Calculated properties

orthorhombic Ni1 Ru7 Si12 [C222]
functional: DFT (PBEsol)
remark: doubtful: the cell and its end members may not have kept one structure
mixing energy relative to Ru2Si3 and Ni2Si3 in the P-4c2 structure: 26.41 meV/atom